Calculated properties

Task: estimate the DFT-r2SCAN result for monoclinic MgSnPAs (Cc).
Answer: electron effective mass 0.13 electron masses

Task: estimate the DFT-r2SCAN result for monoclinic Mg3BeGe4P8 (C2).
Answer: electron effective mass 0.30 electron masses

Q: What does TASK give for cubic PtN2 (Pa-3)?
A: The electron effective mass is 0.51 electron masses.

Q: What does DFT-PBEsol give for hexagonal Sb2Si3S9 (P6_3/m)?
A: The electron effective mass is 0.70 electron masses.

Task: estimate the HSE06+D3 result for an ultrathin sheet of trigonal SiBiTe3 (P-31m) (2 layers).
Answer: electron effective mass 0.13 electron masses

Q: What does DFT-PBEsol give for monoclinic Tl2CSe2S (Cc) (remark: doubtful)?
A: The electron effective mass is 0.62 electron masses.

Task: estimate the rev-vdW-DF2 result for hexagonal B6P5N (P-62m) (remark: doubtful).
Answer: electron effective mass 0.20 electron masses

Q: What does DFT-PBEsol give for orthorhombic Sr8S2TeSe5 (Immm)?
A: The electron effective mass is 0.38 electron masses.

Q: What does DFT-HSE06 give for Rb2MgCl2I2 (I4/mmm)?
A: The electron effective mass is 0.39 electron masses.

Task: estimate the HISS result for cubic NaPbIrH6 (F-43m).
Answer: electron effective mass 0.49 electron masses

Q: What does MGGAC give for Cs2SnPbSe6 (P1) (remark: doubtful)?
A: The electron effective mass is 0.67 electron masses.

Task: estimate the GLLB-SC result for CdPSe2S (C2/m).
Answer: electron effective mass 0.25 electron masses

Task: estimate the MS0 result for an ultrathin sheet of rhombohedral InSbO3 (R-3) (1 layer).
Answer: electron effective mass 0.75 electron masses

Q: What does DFT-PBEsol give for monoclinic Mg3Zn2Cd4Se9 (Cm)?
A: The electron effective mass is 0.10 electron masses.

Q: What does DFT-r2SCAN give for monoclinic Mg3Zn2CdS3Se3 (Cm)?
A: The electron effective mass is 0.20 electron masses.

Q: What does DFT (LDA) give for an ultrathin sheet of rhombohedral As2Te3 (1 layer)?
A: The electron effective mass is 0.06 electron masses.

Task: estimate the EV93 result for Al2Te2ClI (P1).
Answer: electron effective mass 0.40 electron masses

Q: What does TPSS give for an ultrathin sheet of In2Al2S3Se?
A: The electron effective mass is 0.81 electron masses.

Task: estimate the DFT-r2SCAN result for trigonal SrSbAsO6 (P312).
Answer: electron effective mass 0.43 electron masses

Task: estimate the DFT-r2SCAN result for CsAcS2 (R3m).
Answer: electron effective mass 0.61 electron masses

Q: What does r2SCAN+D3(BJ) give for triclinic C3NH5Br (P-1) (remark: doubtful)?
A: The electron effective mass is 2.38 electron masses.

Task: estimate the vdW-DF2 result for monoclinic Na4GaI5 (C2/m) (remark: doubtful).
Answer: electron effective mass 0.60 electron masses

Task: estimate the DFT-PBEsol result for tetragonal Ta2RuNiSn2 (I-42d).
Answer: electron effective mass 0.64 electron masses

Task: estimate the HISS result for a sheet of W2S3Te (P2/m) (1 layer).
Answer: electron effective mass 0.41 electron masses